DFT results

| compound | symmetry | case | method | density of electronic states g(E) within roughly 0.4 eV on either side of the Fermi level [states/eV per atom] |
|---|---|---|---|---|
| Re$_3$MoO$_{12}$ | P4/mmm, No. 123 | neutral vacant O site (VO) (site 1 of 4), 32-atom supercell | PBEsol | 0.280 |